Computed values

Q: What does PBEsol give for the (100) surface plane of WFeIr2 (I4/mmm, No. 139) (3.8 Å thin film)?
A: The density of states within about 0.2 eV of the Fermi energy is 1.250 states/eV per atom, the spin polarisation of the electronic states near the Fermi level is -3.11 % and the maximum site-projected spin moment is 2.529 Bohr magnetons.

Task: estimate the MS-PBEl result for the (010) surface plane of Mg2Pd3Zn4 (C2/m, No. 12) (5.9 Å thin film).
Answer: density of states within about 0.2 eV of the Fermi energy 0.385 states/eV per atom

Q: What does HSE03 give for a (100)-oriented film of Pt5Ag6 (~9 Å slab cut parallel to {211} of the cubic parent structure, with Pd occupying the outermost Pt sites)?
A: The density of states within about 0.2 eV of the Fermi energy is 0.371 states/eV per atom.

Q: What does HISS+SOC give for a (10-10) film of CaHgSn (about 8 Å thick, with Ag for the outermost Hg)?
A: The density of states within about 0.2 eV of the Fermi energy is 0.354 states/eV per atom.

Task: estimate the rev-vdW-DF2 result for the (100) surface plane of Pt2Cu13 (P-1, No. 2) (10.6 Å thin film).
Answer: density of states within about 0.2 eV of the Fermi energy 0.353 states/eV per atom

Task: estimate the WC result for Ti2PtCuAl2 (P-6m2, No. 187).
Answer: density of states within about 0.2 eV of the Fermi energy 0.866 states/eV per atom

Task: estimate the r2SCAN result for the (100) surface plane of Ba2TaS2Se2 (I4/mmm, No. 139) (11.9 Å thin film).
Answer: density of states within about 0.2 eV of the Fermi energy 0.420 states/eV per atom

Q: What does vdW-DF2 give for the (110) surface plane of Ba2CaRuO6 (Fm-3m, No. 225) (8.8 Å thin film) (remark: not the ground state)?
A: The density of states within about 0.2 eV of the Fermi energy is 0.209 states/eV per atom, the spin polarisation of the electronic states near the Fermi level is 93.07 % and the maximum site-projected spin moment is 1.768 Bohr magnetons.

Task: estimate the PBEsol result for the (110) surface plane of WMo2Cr (P4mm, No. 99) (8.7 Å thin film).
Answer: density of states within about 0.2 eV of the Fermi energy 0.911 states/eV per atom

Q: What does HSE06 give for Sc4ZrN5 (Immm, No. 71)?
A: The density of states within about 0.2 eV of the Fermi energy is 0.122 states/eV per atom.

Task: estimate the PBEsol result for the (110) surface of Rh2CoSe6 (C2/m) (3.6 Å film).
Answer: density of states within about 0.2 eV of the Fermi energy 0.585 states/eV per atom, spin polarisation of the electronic states near the Fermi level -34.30 % and maximum site-projected spin moment 0.861 Bohr magnetons

Q: What does r2SCAN give for the (11-20) surface of Ru5Co2 (R-3m) (5.3 Å film)?
A: The density of states within about 0.2 eV of the Fermi energy is 1.083 states/eV per atom, the spin polarisation of the electronic states near the Fermi level is -9.94 % and the maximum site-projected spin moment is 2.006 Bohr magnetons.

Q: What does r2SCAN give for the (10-10) surface plane of LaCu3Ge2 (P6_3/mmc, No. 194) (7.1 Å thin film)?
A: The density of states within about 0.2 eV of the Fermi energy is 0.554 states/eV per atom.

Q: What does rVV10 give for a two-dimensional crystal of Mo3Re2S7Te3 (Cm, No. 8) (2-layer slab)?
A: The density of states within about 0.2 eV of the Fermi energy is 0.202 states/eV per atom.

Q: What does HISS give for Hf2Ru6C (Fm-3m)?
A: The density of states within about 0.2 eV of the Fermi energy is 0.480 states/eV per atom.

Task: estimate the LDA result for the (10-10) surface plane of Pt2AuSn6 (P-31m, No. 162) (17.3 Å thin film).
Answer: density of states within about 0.2 eV of the Fermi energy 0.463 states/eV per atom